Calculated properties

formula  space group  case  theory  remark  result
InAs  F-43m  pure shear stress on the (110) plane in the [001] direction  r²SCAN  on a coarse k-mesh that may miss the band edges  Eg at σ_max(r2SCAN) 0.00 eV
SiO2  P41212  α-cristobalite structure, tension along [100] under uniaxial stress  HSE06 on r²SCAN geometries  on a coarse k-mesh that may miss the band edges  Eg at σ_max(r2SCAN) 3.18 eV
AlAs  F-43m  in shear on (110) along [1-10], other stresses relaxed  r²SCAN  on a k-mesh that may miss the band edges  calculated band gap at 38.5% shear strain 0.00 eV; calculated band gap at 42% shear strain 0.00 eV; calculated band gap at 45.5% shear strain 0.00 eV; calculated band gap at 49% shear strain 0.00 eV; calculated band gap at 52.5% shear strain 0.00 eV